rock-salt MgO, Ge_{Mg} defect, charge 0, atom: Mg with 6 O at 2.01 to 2.11 Å, 4.3 Å from the defect by PBEsol ΔSCF on r²SCAN geometries (remark: such values missed their lab check, which had only other elements; the frozen core may make Mg's shifts 10 to 20% too large) => ΔBE(Mg 2p) vs. defect-free bulk -0.22 eV